Computed values

compound; space group; system; functional; remark; result
tetragonal Ti2TaZn (110); No. 123; 9.1 Å film; BEEF-vdW; doubtful: the cells may differ in a second way, such as a distortion that only some of them made, so their differences needn't come from the stated change; electronic DOS in a window of about ±0.2 eV centered on the Fermi energy 1.399 states/eV per atom
PdAg3; -; thin film exposing the (100) face, about 12 Å thick ({0001} on the underlying hexagonal axes), with Zn for the outermost Ag; HSE; -; electronic DOS in a window of about ±0.2 eV centered on the Fermi energy 0.311 states/eV per atom
hexagonal Ta4SnC2As (11-20); No. 187; 8.1 Å film; GGA-PBEsol; doubtful; electronic DOS in a window of about ±0.2 eV centered on the Fermi energy 0.574 states/eV per atom
orthorhombic TaPt; No. 51; -; r²SCAN+SOC; -; "electronic DOS in a window of about ±0.2 eV centered on the Fermi energy 0.745 states/eV per atom; Fermi velocity averaged over the Fermi surface 3.980 10⁵ m/s"
cubic Y2CoZn; No. 225; -; r²SCAN+rVV10; -; "electronic DOS in a window of about ±0.2 eV centered on the Fermi energy 0.674 states/eV per atom; Fermi velocity averaged over the Fermi surface 4.555 10⁵ m/s"
Zr6C3N2; C2/m; (110) surface, 14.1 Å film; GGA-PBEsol; -; electronic DOS in a window of about ±0.2 eV centered on the Fermi energy 0.426 states/eV per atom
orthorhombic TiWB2 (010); No. 26; 9.0 Å film; r²SCAN+SOC; -; electronic DOS in a window of about ±0.2 eV centered on the Fermi energy 0.449 states/eV per atom
Mn3Ga2Al2; -; thin film exposing the (100) face, about 8 Å thick (on the ordered crystal's own axes), with Sn for the outermost Al; HISS; -; "electronic DOS in a window of about ±0.2 eV centered on the Fermi energy 0.352 states/eV per atom; electron spin polarization in an energy window around E_F -22.88 %; largest on-site spin moment 3.980 Bohr magnetons"
Pd2Au5Ag2; -; thin film exposing the (001) face, about 8 Å thick (on the ordered crystal's own axes), with Cu for the outermost Au; optPBE-vdW; doubtful; electronic DOS in a window of about ±0.2 eV centered on the Fermi energy 0.269 states/eV per atom
Nb3W2Mo4; P-3m1; -; HSE; doubtful; electronic DOS in a window of about ±0.2 eV centered on the Fermi energy 0.450 states/eV per atom
Nb5Pd4As4; -; thin film exposing the (110) face, about 7 Å thick; r²SCAN; -; electronic DOS in a window of about ±0.2 eV centered on the Fermi energy 0.424 states/eV per atom
tetragonal Co6Pd (100); No. 139; 3.8 Å film; r²SCAN; -; "electronic DOS in a window of about ±0.2 eV centered on the Fermi energy 0.938 states/eV per atom; electron spin polarization in an energy window around E_F -68.21 %; largest on-site spin moment 2.157 Bohr magnetons"
rhombohedral CoSe; No. 166; ultrathin sheet, 1 layer; rMS-RPBEl; -; electronic DOS in a window of about ±0.2 eV centered on the Fermi energy 0.810 states/eV per atom
orthorhombic WCoPt (110); No. 44; 10.9 Å film; r²SCAN; -; electronic DOS in a window of about ±0.2 eV centered on the Fermi energy 0.853 states/eV per atom
Mg2Ir3Zn6; -; thin film exposing the (100) face, about 9 Å thick (on the ordered crystal's own axes), with Ca for the outermost Mg; GGA-PBEsol; -; electronic DOS in a window of about ±0.2 eV centered on the Fermi energy 0.539 states/eV per atom
YbPb; P4/mmm; (110) surface, 12.5 Å film; LDA; doubtful; electronic DOS in a window of about ±0.2 eV centered on the Fermi energy 0.558 states/eV per atom
orthorhombic MnFe2Ni3 (110); No. 38; 4.9 Å film; r²SCAN; -; "electronic DOS in a window of about ±0.2 eV centered on the Fermi energy 0.671 states/eV per atom; electron spin polarization in an energy window around E_F -54.73 %; largest on-site spin moment 4.038 Bohr magnetons"
Hf2Au3Cu; -; (110) film, about 7 Å thick, with Pd for the outermost Au; r²SCAN; -; electronic DOS in a window of about ±0.2 eV centered on the Fermi energy 0.567 states/eV per atom
orthorhombic MgZrNi2; No. 38; -; r²SCAN; -; "electronic DOS in a window of about ±0.2 eV centered on the Fermi energy 0.653 states/eV per atom; Fermi velocity averaged over the Fermi surface 3.284 10⁵ m/s"
rhombohedral ordered Ga0.8Al0.2P0.2Sb0.8; No. 160; -; OFR2; -; electronic DOS in a window of about ±0.2 eV centered on the Fermi energy 0.035 states/eV per atom
Ti3Sb; I4/mcm; (101) surface, 9.3 Å film; HSE03; -; electronic DOS in a window of about ±0.2 eV centered on the Fermi energy 0.679 states/eV per atom
monoclinic AgAuCuSn; No. 11; -; MS0; -; electronic DOS in a window of about ±0.2 eV centered on the Fermi energy 0.287 states/eV per atom
rhombohedral Lu2PbCl2; No. 166; ultrathin sheet, 3 layers; r²SCAN+rVV10; -; electronic DOS in a window of about ±0.2 eV centered on the Fermi energy 0.131 states/eV per atom
tetragonal BaIr2B2 (101); No. 139; 11.1 Å film; PBEsol+SOC; -; electronic DOS in a window of about ±0.2 eV centered on the Fermi energy 0.423 states/eV per atom